Simulation summary

Formula; Symmetry; Functional; Formation energy from the elements [eV atom⁻¹]
ScInSiO5; Pnma, no. 62; DFT-HSE06; -2.7
NaAl2O2N; P63/mmc, no. 194; DFT-r2SCAN; -2.3
TlBi4S7; P-3m1; r2SCAN+rVV10; -0.4
Mg3BeB16; Pm, no. 6; r2SCAN+rVV10; -0.1